Crystal	Space group	Case	Functional	Atomic volume [A^3/atom]
WSeO6	P4/mmm	at 3 GPa	PET-OMat-S (machine-learned potential)	13